DFT results

formula & symmetry & case & theory & frequency at 50% cumulative lattice thermal conductivity [cm⁻¹] & frequency at 90% cumulative lattice thermal conductivity [cm⁻¹] \\
\hline
monoclinic SrWN$_3$ & C2/m & absolute temperature 600 K & r2SCAN & 62 & 182 \\
SrIn2N2 & P63/mmc & at 600 K & r2SCAN & 75 & 158 \\
Sr3CoRuO6 & C2/c & at 300 K & r2SCAN+U & 58 & 164 \\
wurtzite-derived Mg$_2$SbN$_3$ & - & absolute temperature 600 K & r2SCAN & 72 & 229 \\